Computed values

We ran DFT (r2SCAN) on MgNiB4 (space group Pbam) and found that its real part of the dielectric function at 633 nm is 6.9 and its imaginary dielectric function ε<sub>2</sub>(633 nm) is 12. We ran DFT (r2SCAN) on Na<sub>3</sub>AgIn<sub>2</sub> (space group Fd-3m, #227) and found that its CIELAB lightness L* is 81, its CIELAB a* is 7, its b* is -1 and its colour coordinate C* (CIELAB) is 7.